NbW₃S₇Se, 2D form | DFT-PBEsol | DOS near E_F (about ±0.2 eV): 0.363 states/eV per atom